formula & space group & case & method & remark & result \\
\hline
cubic Cs3SO4F & P-43m & - & DFT (PBEsol) & - & formation energy -2.1 eV/atom \\
tetragonal MgHf2Zn & P4mm & - & DFT (PBEsol) & doubtful & phonon-limited resistivity at 300 K 50 μΩ cm \\
RbY2TlTe4 & P-6m2 & - & DFT (r2SCAN) & - & density 5.587 g/cm³; mean distance to the nearest neighbour 3.223 Å; lattice constant a 4.475 Å; lattice constant c 16.77 Å; mean distance from the Te site to its 3 nearest neighbours 3.107 Å \\
rhombohedral MnHfO3 & R-3 & at the lattice parameters of MnPtO3 & SCAN & - & largest spin moment on one atom 4.489 μB \\
zinc-blende gallium antimonide & - & - & PET-OMat-S+D3(BJ) (machine-learned potential) & - & volume 29 Å³/atom \\
cubic Ni6Cu2C & Fm-3m & - & DFT (PBEsol) & - & calculated band gap 0.0 eV \\
tetragonal Sr2EuAl & P4mm & - & DFT (PBEsol) & - & longitudinal speed of sound in a polycrystal 3.070 km/s; transverse speed of sound in a polycrystal 1.872 km/s; elastic Debye temperature 184.3 K \\
K2BiF6 & P-3m1 & - & DFT (PBEsol) & - & volume 17 Å³/atom \\
trigonal InAl3As3Sb & P3m1 & - & DFT (r2SCAN) & - & lowest optical phonon at the zone centre (negative if imaginary) 44.34 cm⁻¹; mean lattice thermal conductivity at 300 K 25.18 W/(m K); lattice thermal conductivity across the c axis at 300 K 30.16 W/(m K); lattice thermal conductivity along the c axis at 300 K 15.22 W/(m K); mean lattice thermal conductivity at 300 K with a single isotope of each element 25.36 W/(m K) \\
CdHg3S4 & P-43m & - & AM05 & - & energy of mixing from CdS and HgS in the F-43m structure 2.734 meV/atom \\
monoclinic Cu10SnGe & C2/m & P = 3 GPa & hybrid DFT (HSE06) & - & volume 13 Å³/atom \\
Sr2Ni2Si5Ge & Amm2 & at 4 GPa & DFT (r2SCAN) & without LO-TO splitting & highest zone-center phonon frequency 369 cm-1 \\